Calculated properties

r2SCAN predicts that orthorhombic LaMg2NiIn2 in Cmcm has a charge-current spin polarization P_j (majority spin positive) of 0.0 %, a smallest principal plasma frequency of 2.91 eV, a largest principal plasma frequency of 4.83 eV, a ρ_0λ of 18.1 10⁻¹⁶ Ω m², a ρ_0λ along the optimal transport axis of 10.9 10⁻¹⁶ Ω m² and a highest ρλ among the transport axes of 31.0 10⁻¹⁶ Ω m². r²SCAN+rVV10 predicts that monoclinic LaY2IrI3 in P21/m has a charge-current spin polarization P_j (majority spin positive) of 0.0 %, a Fermi velocity (RMS average) of 1.94 10⁵ m/s, a smallest principal plasma frequency of 0.48 eV, a ρ_0λ of 65.0 10⁻¹⁶ Ω m², a ρ_0λ along the optimal transport axis of 28.0 10⁻¹⁶ Ω m² and a highest ρλ among the transport axes of 284.7 10⁻¹⁶ Ω m². r2SCAN predicts that orthorhombic Y3Ru2Si3 in Cmcm has a charge-current spin polarization P_j (majority spin positive) of 0.0 %, a smallest principal plasma frequency of 1.79 eV, a largest principal plasma frequency of 2.89 eV, a ρ_0λ of 32.5 10⁻¹⁶ Ω m², a ρ_0λ along the optimal transport axis of 21.2 10⁻¹⁶ Ω m² and a highest ρλ among the transport axes of 46.3 10⁻¹⁶ Ω m². r²SCAN+rVV10 gives Au2Ga5Sb in P-3m1 a charge-current spin polarization P_j (majority spin positive) of 0.0 %, a Fermi velocity (RMS average) of 7.92 10⁵ m/s, a smallest principal plasma frequency of 1.94 eV, a ρ_0λ of 26.2 10⁻¹⁶ Ω m², a ρ_0λ along the optimal transport axis of 19.4 10⁻¹⁶ Ω m² and a highest ρλ among the transport axes of 87.8 10⁻¹⁶ Ω m².